Calculated properties

Compound; Case; Theory; Remark; Result
polar orthorhombic HfO2 with Ti substituting for 6.25% of the cations; biaxially strained (+2%) (111) film, single Hf30Ti2O64 SQS, coherent polarization reversal, O-crossing path through Pbcm (cation planes traversed); r²SCAN+rVV10; -; "average relative displacement of anions and cations on polarization reversal 0.757 Å; path-averaged dynamical charge of the anion -2.05 e"
dissociative electron ionisation of an isolated WOBr3 molecule into WOBr2⁺, atomic bromine and 2 outgoing electrons; -; r²SCAN-D4//ωB97X-D3(BJ); not checked against measurements; thermochemical reaction threshold ΔE(0 K) 11.67 eV
interstitial hydrogen in amorphous indium zinc oxide (In:Zn = 1:1); realization no. 3 of the 162-atom cell; HSE06 + transition-state theory with r²SCAN prefactors; "a learned potential made the glass; the activation energy is too high, to judge by measurements"; "diffusion activation energy of the defect (charge state +1, 100–400 °C) 1.03 eV; common logarithm of the pre-exponential diffusion constant D₀ in cm² s⁻¹, charge state +1, 100 to 400 °C -1.4"
insertion reaction SiBr4 + SiCl2 → SiBr3SiBrCl2 in the gas phase; -; ωB97X-D3(BJ); -; "entropy change from separated reactants to the transition state on the singlet potential energy surface at 298 K and 1 bar -166.8 J/(mol K); ΔZPE‡ (singlet, relative to separated reactants) 2.1 kJ/mol"